DFT results

crystal & symmetry & system & theory & remark & change in fault energy per 1% of sites, estimated for a dilute random solid solution [mJ/m²] \\
\hline
hexagonal osmium & P6$_{3}$/mmc, #194 & Sc substituting for Os at the I2 intrinsic stacking fault on (0001) & r²SCAN & this method missed its lab check & -35.2 \\